Calculated properties

Q: What does harmonic transition-state theory on r²SCAN+rVV10//rev-vdW-DF2 give for C–H bond scission in C5H6* to give C5H5* and H* on Ru(0001) (remark: the same calculation in rev-vdW-DF2 missed its lab check on barriers)?
A: The log10 of the forward rate constant in s⁻¹ (200 °C) is 11.3, the log10 of the forward rate constant in s⁻¹ (300 °C) is 11.7, the log10 of the forward rate constant in s⁻¹ (400 °C) is 12.0, the log10 of the backward rate constant in s⁻¹ (300 °C, per site at unit coverages) is 3.9 and the log10 of the reaction probability per collision from the gas (300 °C) is 0.0.

Task: estimate the harmonic transition-state theory on rev-vdW-DF2 result for the reaction Mo(PF2)(PF3)2* → Mo(PF3)2* + PF2* on Mo(110) (remark: this method missed its lab check on barriers).
Answer: log10 of the forward rate constant in s⁻¹ (200 °C) 7.9, log10 of the forward rate constant in s⁻¹ (300 °C) 8.8, log10 of the forward rate constant in s⁻¹ (400 °C) 9.4 and log10 of the backward rate constant in s⁻¹ (300 °C, per site at unit coverages) -0.6